Computed values

Formula	Case	Functional	Remark	Result
clean anatase-TiO2(101) slab	surface Ti atom (bonded to 5 O, and to F of the adsorbate; 0.7 Å below the adsorbate-free surface's top heavy atom; one of 2 alike) beside intact adsorbed MoF6, adsorbate coverage of 0.86 per nm²	HSE06 ΔSCF on r2SCAN+rVV10 geometries	its lab check passed, but had no case like this; its calibration, in a metal, may not carry over; at best metastable, as a reacted form is lower; less sure for a transition metal in a compound	binding energy Eb of the titanium 2p3/2 level with respect to the vacuum level of the surface without adsorbates (calibrated to one measured line) 463.70 eV
(111)-oriented TiN with one NH on every N site of the next growth layer	surface Ti atom (bonded to 3 N, and to 2 F of the adsorbate; 1.0 Å above the adsorbate-free surface's top heavy atom) beside reacted ClF3 (split into ClF2 (on Ti) and F (on Ti)), adsorbate coverage of 1.08 per nm²	PBEsol ΔSCF on r2SCAN+rVV10 geometries	its lab check passed, but had no case like this; an idealized termination; its calibration, in a metal, may not carry over; other products may be lower	Ti 2p3/2 core-level binding energy (CLBE, Fermi-level reference, aligned to one measured peak) 455.95 eV